DFT results

Task: estimate the PBEsol on HSE06 geometries result for La on Zr's site in monoclinic ZrO2 [P21/c] (charge 0, spin 1/2, about C1 symmetry, nucleus: Zr with 7 O at 2.04 to 2.26 Å, 3.18 Å from the atom with the most spin) (remark: a lower, rearranged state exists; the isotropic part is numerically unsure by about 3 MHz; the isotropic part lacks core polarization).
Answer: ⁹¹Zr Fermi contact term A_iso 4.07 MHz